DLPNO-CCSD(T)/CBS//B3LYP-D4 plus ωB97M-V/SMD solvation gives the aqueous cleavage of the Si-N bond of Si(NH2)2F-NHSiH3 (a cluster model of silicon nitride) by acid hydrolysis with H3O⁺ (1 further explicit water, etchant at 1 mol/L, associative path) (remark: this method missed its lab check; probably overstates the barrier, as another protonated group would leave first; with so few waters the separated reactants lie too high, so the etchant seems too reactive; ωB97M-V's Si-N barriers are far below those from measured etch rates) a Gibbs energy barrier at 25 °C (largest rise from the reactants or any minimum reached first) of 83.2 kJ/mol and a log10 of the Eyring rate per bond in s⁻¹ (25 °C, 1 mol/L of etchant) of -1.8. LC-ωPBE-D3(BJ)/SMD//B3LYP-D4 predicts that the Si(OSiH3)3-GeH3 + H2O2 reaction in water (Si–Ge bond oxidation, cluster model of SiGe under native oxide) (3 extra explicit H2O, [etchant] = 1 M, multistep oxidation, not the lowest path found) (remark: this method missed its lab check; a structure keeps a stray imaginary mode; ωB97M-V's barriers for Ge and SiGe are far above those from measured etch rates) has a Gibbs energy barrier at 25 °C (largest rise from the reactants or any minimum reached first) of 130.9 kJ/mol. PBE0-D3(BJ)/SMD//B3LYP-D4 gives the aqueous cleavage of the Sn-O bond of Sn(OH)3-OIn(OH)2(H2O) (a cluster model of an oxide of In, Ga, Zn or Sn, such as IGZO or ITO) by H3PO4 (with 3 extra explicit water molecules and 1 M etchant, route where the new group first attaches to the metal) (remark: this method missed its lab check; the metal has fewer neighbors than in many solids, so may react far more easily than its film; the metal may hold too few waters; ωB97M-V's barriers on metals are below measured ones; forms with a further bridge, which can be much lower, were left out) a Gibbs energy barrier at 25 °C (largest rise from the reactants or any minimum reached first) of 64.4 kJ/mol and a log10 of the Eyring rate per bond in s⁻¹ (25 °C, 1 mol/L of etchant) of 1.5. ωB97M-V/SMD//B3LYP-D4 gives Ga-O bond breaking by HCl(aq) in Ga2O3 modeled as a GaF2(H2O)-OGa(OH)2(H2O) cluster (1 M pre-complexed etchant, +3 explicit H2O, new metal-ligand bond forms first) (remark: this method missed its lab check; the metal has fewer neighbors than in many solids, so may react far more easily than its film; the metal may hold too few waters; ωB97M-V's barriers on metals are below measured ones; forms with a further bridge, which can be much lower, were left out) a Gibbs energy barrier at 25 °C (largest rise from the reactants or any minimum reached first) of 42.0 kJ/mol and a log10 of the Eyring rate per bond in s⁻¹ (25 °C, 1 mol/L of preassociated etchant) of 5.4. ωB97M-V/SMD//B3LYP-D4 gives the aqueous cleavage of the Sn-O bond of Sn(OH)3-OSi(OH)3 (a cluster model of a silicate of Sn) by HF with H3O⁺ (3 further explicit waters, etchant at 1 mol/L, its parts already together, a path on which the metal first binds the new group) (remark: this method missed its lab check; the metal has fewer neighbors than in many solids, so may react far more easily than its film; the metal may hold too few waters; ωB97M-V's barriers on metals are below measured ones; forms with a further bridge, which can be much lower, were left out) a Gibbs energy barrier at 25 °C (largest rise from the reactants or any minimum reached first) of 71.2 kJ/mol and a log10 of the Eyring rate per bond in s⁻¹ (25 °C, 1 mol/L of preassociated etchant) of 0.3. ωB97M-V/C-PCM//B3LYP-D4 gives the aqueous cleavage of the Si-F bond of Si(OSiH3)3-F (a cluster model of fluorinated SiO2) by water (pure water, 3 explicit water molecules added, via the associative pathway) (remark: this method missed its lab check) a Gibbs energy barrier at 25 °C (largest rise from the reactants or any minimum reached first) of 85.1 kJ/mol and a log10 of the Eyring rate per bond in s⁻¹ (25 °C, in pure water) of -2.1. ωB97M-V/C-PCM//B3LYP-D4 predicts that aqueous Si-O scission with F⁻ as the etching species (Si(OSiH3)3-OH cluster for SiO2) (1 M etchant, 3 more waters treated explicitly, associative channel) (remark: this method missed its lab check) has a Gibbs energy barrier at 25 °C (largest rise from the reactants or any minimum reached first) of 93.7 kJ/mol and a log10 of the Eyring rate per bond in s⁻¹ (25 °C, 1 mol/L of etchant) of -3.6. LC-ωPBE-D3(BJ)/SMD//B3LYP-D4 gives Si–N scission by H2O (aq, H3PO4-assisted) at corner SiF-NH of cage Si4(NH)6 (Si3N4 cluster model, H at other corners) (3 additional explicit H₂O, etchant at 1 mol L⁻¹, alternative pathway (associative) rather than the lowest found) (remark: this method missed its lab check; ωB97M-V's Si-N barriers are far below those from measured etch rates) a Gibbs energy barrier at 25 °C (largest rise from the reactants or any minimum reached first) of 13.5 kJ/mol. PBE0-D3(BJ)/SMD//B3LYP-D4 gives the aqueous cleavage of the Si-Si bond of SiH2(OH)-SiH2BH3⁻ (a cluster model of boron-doped silicon) by OH⁻ (3 further explicit waters, etchant at 1 mol/L, associative path) (remark: this method missed its lab check; continuum solvation is poor at so high a charge; B3LYP-D4 and ωB97M-V disagree, so the saddle may be misplaced) a Gibbs energy barrier at 25 °C (largest rise from the reactants or any minimum reached first) of 94.5 kJ/mol and a log10 of the Eyring rate per bond in s⁻¹ (25 °C, 1 mol/L of etchant) of -3.8. LC-ωPBE-D3(BJ)/SMD//B3LYP-D4 gives the aqueous cleavage of the Si-N bond of Si(NH2)3-N(SiH3)2 (a cluster model of silicon nitride) by H2SO4 (3 further explicit waters, etchant at 1 mol/L, its parts already together, associative path) (remark: this method missed its lab check; probably overstates the barrier, as another protonated group would leave first; ωB97M-V's Si-N barriers are far below those from measured etch rates) a Gibbs energy barrier at 25 °C (largest rise from the reactants or any minimum reached first) of 78.9 kJ/mol and a log10 of the Eyring rate per bond in s⁻¹ (25 °C, 1 mol/L of preassociated etchant) of -1.0. ωB97M-V/C-PCM//B3LYP-D4 gives Ge–Si hydrolysis (cluster: GeF3-SiH3, model for: SiGe, reagent and solvent: water) (pure water, 3 explicit water molecules added, via the associative pathway) (remark: this method missed its lab check; ωB97M-V's barriers for Ge and SiGe are far above those from measured etch rates) a Gibbs energy barrier at 25 °C (largest rise from the reactants or any minimum reached first) of 193.1 kJ/mol and a log10 of the Eyring rate per bond in s⁻¹ (25 °C, in pure water) of -21.0. ωB97M-V/SMD//B3LYP-D4 predicts that aqueous Hf–N bond cleavage by HF and H3O⁺ in the Hf(OH)3-NH2 cluster model of an oxidized hafnium nitride surface (1 M pre-complexed etchant, +3 explicit H2O, new metal-ligand bond forms first) (remark: this method missed its lab check; the metal has fewer neighbors than in many solids, so may react far more easily than its film; the metal may hold too few waters; ωB97M-V's barriers on metals are below measured ones) has a Gibbs energy barrier at 25 °C (largest rise from the reactants or any minimum reached first) of 57.2 kJ/mol and a log10 of the Eyring rate per bond in s⁻¹ (25 °C, 1 mol/L of preassociated etchant) of 2.8. ωB97M-V/SMD//B3LYP-D4 gives the aqueous cleavage of the Si-Si bond of Si(OH)-Si at a corner of a ten-atom cage cut from silicon and capped with H, as on a (111) face (a cluster model of silicon) by F⁻ (1 M etchant, 3 more waters treated explicitly, associative channel) (remark: this method missed its lab check) a Gibbs energy barrier at 25 °C (largest rise from the reactants or any minimum reached first) of 64.1 kJ/mol, a log10 of the Eyring rate per bond in s⁻¹ (25 °C, 1 mol/L of etchant) of 1.6 and a log10 of the second-order Eyring rate constant per bond in L mol⁻¹ s⁻¹ (25 °C, dilute limit) of 1.6. LC-ωPBE-D3(BJ)/SMD//B3LYP-D4 gives the Si–N bond-breaking reaction between HF and Si(NH2)3-N(SiH3)2 (silicon nitride in the cluster approximation) under aqueous conditions (3 additional explicit H₂O, etchant at 1 mol L⁻¹, alternative pathway (associative) rather than the lowest found) (remark: this method missed its lab check; ωB97M-V's Si-N barriers are far below those from measured etch rates) a Gibbs energy barrier at 25 °C (largest rise from the reactants or any minimum reached first) of 90.6 kJ/mol. DLPNO-CCSD(T)/CBS//B3LYP-D4 plus ωB97M-V/SMD solvation gives water-induced Si–H scission in Si(OH)3-H under aqueous conditions (pure water, 3 explicit water molecules added, via the associative pathway) (remark: this method missed its lab check) a Gibbs energy barrier at 25 °C (largest rise from the reactants or any minimum reached first) of 114.4 kJ/mol and a log10 of the Eyring rate per bond in s⁻¹ (25 °C, in pure water) of -7.2. PBE0-D3(BJ)/SMD//B3LYP-D4 predicts that the Si–Si oxidation reaction between the HO2⁻ anion and the Si(OH)3–SiH2OH molecular cluster model of silicon in water (3 extra explicit H2O, [etchant] = 1 M, multistep oxidation, not the lowest path found) (remark: this method missed its lab check) has a Gibbs energy barrier at 25 °C (largest rise from the reactants or any minimum reached first) of 35.2 kJ/mol. r2SCAN-D4/SMD//B3LYP-D4 predicts that acid hydrolysis of the Ge–O bond in Ge(OH)2F-OSiH3 (a cluster model of SiGe oxide) with aqueous H3O⁺ (1 M etchant, 3 more waters treated explicitly, associative channel) (remark: this method missed its lab check; probably too high, as the hydronium must stay beside the bond) has a Gibbs energy barrier at 25 °C (largest rise from the reactants or any minimum reached first) of 47.7 kJ/mol and a log10 of the Eyring rate per bond in s⁻¹ (25 °C, 1 mol/L of etchant) of 4.4. PBE0-D3(BJ)/SMD//B3LYP-D4 predicts that the aqueous SiH(OH)-Si + H2O reaction (Si–Si cleavage, (100)-like edge of the H-capped Si10 cage) (microsolvated by 3 additional waters, in pure water, direct adduct-free channel) (remark: this method missed its lab check) has a Gibbs energy barrier at 25 °C (largest rise from the reactants or any minimum reached first) of 74.3 kJ/mol and a log10 of the Eyring rate per bond in s⁻¹ (25 °C, in pure water) of -0.2. r2SCAN-D4/SMD//B3LYP-D4 predicts that the aqueous cleavage of the P-O bond of PO(OH)2-OPO(OH)2 (a cluster model of phosphosilicate glass) by acid hydrolysis with H3O⁺ (3 further explicit waters, etchant at 1 mol/L, associative path) (remark: this method missed its lab check; probably too high, as the hydronium must stay beside the bond) has a Gibbs energy barrier at 25 °C (largest rise from the reactants or any minimum reached first) of 86.8 kJ/mol and a log10 of the Eyring rate per bond in s⁻¹ (25 °C, 1 mol/L of etchant) of -2.4. ωB97M-V/C-PCM//B3LYP-D4 predicts that hydrolytic Si–O cleavage facilitated by aqueous F⁻ in a Si(OSiH3)2F-OSiH3 cluster representing SiO2 (1 M etchant, 3 more waters treated explicitly, associative channel) (remark: this method missed its lab check) has a Gibbs energy barrier at 25 °C (largest rise from the reactants or any minimum reached first) of 48.4 kJ/mol and a log10 of the Eyring rate per bond in s⁻¹ (25 °C, 1 mol/L of etchant) of 4.3. r2SCAN-D4/SMD//B3LYP-D4 predicts that the aqueous cleavage of the Si-Si bond of SiH-Si across the dimer of a nine-atom cage cut from Si(100) and capped with H (a cluster model of silicon) by HF (with 3 extra water molecules treated explicitly, 1 mol L⁻¹ etchant, direct pathway involving no adduct) (remark: this method missed its lab check; rough, as its top isn't a saddle) has a Gibbs energy barrier at 25 °C (largest rise from the reactants or any minimum reached first) of 95.7 kJ/mol and a log10 of the Eyring rate per bond in s⁻¹ (25 °C, 1 mol/L of etchant) of -4.0. LC-ωPBE-D3(BJ)/SMD//B3LYP-D4 predicts that the aqueous cleavage of the Si-Si bond of SiH(SiH3)2-SiH3 (a cluster model of silicon) by HF (3 further explicit waters, etchant at 1 mol/L, direct path with no adduct) (remark: this method missed its lab check) has a Gibbs energy barrier at 25 °C (largest rise from the reactants or any minimum reached first) of 132.0 kJ/mol and a log10 of the Eyring rate per bond in s⁻¹ (25 °C, 1 mol/L of etchant) of -10.3. r2SCAN-D4/SMD//B3LYP-D4 predicts that the oxidation of the Si-Si bond in the silicon cluster model Si(SiH3)(OH)2-SiH3 by aqueous H2O2/HCl (extra explicit H2O: 3, etchant: 1 M and preassociated, oxidation: multistep) (remark: this method missed its lab check) has a Gibbs energy barrier at 25 °C (largest rise from the reactants or any minimum reached first) of 51.8 kJ/mol and a log10 of the Eyring rate per bond in s⁻¹ (25 °C, 1 mol/L of preassociated etchant) of 3.7. ωB97M-V/C-PCM//B3LYP-D4 gives the aqueous cleavage of the Si-O bond of Si(OSi(OH)3)(OH)2-OSi(OH)3 (a cluster model of SiO2) by water (+3 explicit H2O, pure H2O, associative, not the lowest path found) (remark: this method missed its lab check) a Gibbs energy barrier at 25 °C (largest rise from the reactants or any minimum reached first) of 87.5 kJ/mol.